Computed values

[Boltzmann equation in r²SCAN] TmAgTe2 in No. 156, temperature: 300: mean lattice thermal conductivity at 300 K by the Boltzmann equation in r2SCAN = 0.85 W/(m K), lattice thermal conductivity in r2SCAN at 300 K in the worst direction = 0.638 W/(m K), ratio of the best direction's lattice thermal conductivity to the worst's at 300 K by the Boltzmann equation in r2SCAN = 1.50, mean width of the phonons, as a share of their frequency, at 300 K by the Boltzmann equation in r2SCAN = 6.78 %, share of the lattice thermal conductivity that is tunnelling between modes at 300 K by the Boltzmann equation in r2SCAN = 13.59 %
[Boltzmann equation in r²SCAN+rVV10] CuGeAsTe in No. 24, temperature: 300 (remark: without scattering by electrons): mean lattice thermal conductivity at 300 K by the Boltzmann equation in r2SCAN = 9.50 W/(m K), lattice thermal conductivity in r2SCAN with dispersion forces at 300 K in the worst direction = 8.63 W/(m K), ratio of the lattice thermal conductivity in r2SCAN with dispersion forces at 300 K in the best direction to that in the worst = 1.18